Simulation summary

According to r2SCAN+rVV10//rev-vdW-DF2, the surface reaction IrHF5_ads → IrF5_ads + H_ads on IrAl(110), Al/Ir termination (remark: the same calculation in rev-vdW-DF2 missed its lab check) has an activation energy from the adsorbed reactant of 0.03 eV. According to r2SCAN+rVV10//rev-vdW-DF2, the reaction Mo((CH3)3CN)* → Mo(CH3C(CH2)(CH3)N)* + H* on Si-terminated Mo3Si(110) (remark: the same calculation in rev-vdW-DF2 missed its lab check; the barrier may be too low, as DFT didn't follow the whole path) has an activation energy from the adsorbed reactant of 0.92 eV.